DFT results

PBEsol ΔSCF on r2SCAN+rVV10 geometries run on bare Mo(110) surface, surface Mo atom (bonded to 10 Mo, and to Cl of the adsorbate; level with the adsorbate-free surface's top heavy atom; one of 5 alike) beside the adsorbed product of the step MoO2Cl* → MoO2* + Cl* (earlier: MoO2Cl2 dissociates at its bond to Cl), coverage 0.89 × 10¹⁴ cm⁻² (remark: its lab check passed, but had no case like this; the product may have lower forms) finished: core-level Mo 3d5/2 binding energy (from the Fermi level, calibrated to one measured line) = 227.73 eV, core-level Mo 3d5/2 binding-energy shift (relative to the substrate's own line) = -0.17 eV